Computed values

BaSrPd$_2$Te$_2$ (space group No. 7) by DFT (PBEsol) → mixing enthalpy with respect to I41md BaPdTe and I41md SrPdTe 6.071 meV per atom
Hf$_6$N$_2$O (space group No. 162), substitutional phosphorus impurity at the nitrogen site, substituted fraction x = 1/6 by r2SCAN meta-GGA (remark: doubtful) → energy of substitution 2.22 eV
Hf$_4$C$_3$N, (110) thin film, thickness ≈ 11 Å, indexed as {100} in the underlying cubic cell, Ge substituted for the outermost C by HSE06 hybrid DFT → work function Φ 4.36 eV
BiSbSeTe$_2$ (space group No. 166) by MACE-MPA-0+D3(BJ) (machine-learned potential) → softest optical mode frequency at q = 0 (negative if unstable) 22.48 cm-1
Sr3Al2Ge2, (010) film, about 7 Å thick by AM05 → DOS within ~0.2 eV of E$_F$ 0.560 states/eV per atom
ZrS$_2$ (space group No. 166), atomically thin sheet, N = 2 layers by HSE06+BSE → binding energy E$_b$ of the lowest-energy direct exciton 0.450 eV, lowest dipole-allowed exciton energy 2.053 eV
Sc$_6$FeSe$_2$(10-10) surface (space group No. 189), 6.3 Å thin film by DFT (PBEsol) → DOS within ~0.2 eV of E$_F$ 1.209 states/eV per atom
Hf$_3$N$_2$O$_3$ (space group No. 36), neutral nitrogen vacancy (3-fold site), 32-atom cell, μ$_i$ = μ$_i$(pure element) by vdW-DF-cx (remark: doubtful: it includes the strain energy of another functional's geometry) → ΔE$_f$ 5.32 eV
Ti$_2$Te$_3$(100) surface (space group No. 12), 12.0 Å thin film by HSE06 hybrid DFT (remark: doubtful: it includes the strain energy of another functional's geometry) → E$_{surf}$ 0.05 J m-2
Nb4AgSnC2 (space group P-6m2), neutral Ag vacancy, 32-atom cell by HSE06 hybrid DFT → DOS within ~0.4 eV of E$_F$ 0.436 states/eV per atom
TiTa$_5$ (space group No. 11), substitutional hafnium impurity at the titanium site, substituted fraction x = 1/4 by HSEsol → DOS within ~0.4 eV of E$_F$ 1.115 states/eV per atom
VFe$_6$Ir (space group No. 123) by r2SCAN meta-GGA (remark: doubtful) → cell parameter a 4.108 Å, lattice constant c 5.879 Å